DFT results

[r²SCAN] monoclinic ZrO2 (P21/c), Nb on Zr's site next to interstitial F (remark: Nb_Zr–F_i can rearrange into a lower defect; F_i can rearrange into a lower defect): binding energy ((Nb_Zr-F_i)× formed from Nb_Zr• + F_i′, > 0 is attractive) = 0.25 eV, binding energy ((Nb_Zr-F_i)′ formed from Nb_Zr× + F_i′, > 0 is attractive) = 0.11 eV, binding energy ((Nb_Zr-F_i)′′ formed from Nb_Zr′ + F_i′, > 0 is attractive) = 0.02 eV
[r²SCAN] WYB4 (Pbam), neutral Y vacancy (VY), Y-rich: unrelaxed defect formation energy = 6.03 eV
[r²SCAN] La2Y3Pd2 (C2/m), (100) surface, ending in Y over Y and LaPd: E_vac − EF = 3.0 eV
[r2SCAN+rVV10] AlCd2AgSe4 (I-42m), (101)-oriented surface, half a plane of Ag termination above Se, from the bulk band edges: conduction band minimum below the vacuum level = 4.6 eV
[HSE06] cubic Sc2O3 (Ia-3), F–F complex (FO–FO): binding energy ((F_O-F_O)•• formed from F_O• + F_O•, > 0 is attractive) = -0.24 eV, binding energy ((F_O-F_O)× formed from F_O× + F_O×, > 0 is attractive) = 0.30 eV, binding energy ((F_O-F_O)′ formed from F_O′ + F_O×, > 0 is attractive) = 0.29 eV, binding energy ((F_O-F_O)′′ formed from F_O′ + F_O′, > 0 is attractive) = 0.02 eV
[HSE06] MgTi2O2(PO4)2 (P21/c), N on O's site, site 4e at 0.26 0.51 0.18: (0/+1) CTL above the VBM = 1.51 eV, (0/+1) CTL below the CBM = 3.55 eV, (-1/0) CTL above the VBM = 2.31 eV, (-1/0) CTL below the CBM = 2.76 eV
[r²SCAN] YAM (Al2Y4O9), small electron polaron (remark: the carrier may be free): self-trapping energy EST = 0.40 eV, level position below the CBM = 1.95 eV, distortion energy E_dist = 1.55 eV
[r2SCAN+rVV10 with HSE06 band edges] Hf2TeS6 (C2/m), Ni on Hf's site: (-1/0) CTL above the VBM = 0.52 eV, (-1/0) CTL below the CBM = 1.23 eV, (-2/-1) CTL above the VBM = 0.77 eV, (-2/-1) CTL below the CBM = 0.98 eV
[PBE0] HfO2 (Pca2_1), Zr–Mg complex (ZrHf–MgHf) (remark: the host may rearrange around Mg_Hf(0)): binding energy ((Mg_Hf-Zr_Hf)× formed from Mg_Hf× + Zr_Hf×, > 0 is attractive) = 0.53 eV
[r²SCAN] ordered Hf0.5Zr0.5O2 (Pc), vacancy–Al complex (VO–AlHf), an ordered alloy: metastable (-3/-2) CTL above the VBM = 4.41 eV
[r²SCAN] IrFe3 (P4/mmm), (100)-oriented surface, 2 Fe termination above FeIr and, on the other side, FeIr termination above 2 Fe: average surface energy = 2.53 J/m2, mean direction-averaged surface stress (tensile positive) = 2.5 N/m
[r²SCAN] tetragonal TiSrO3 (I4/mcm), (100)-oriented surface, O termination above SrTiO: displacement of surface oxygen atoms away from the middle of the slab = -0.25 Å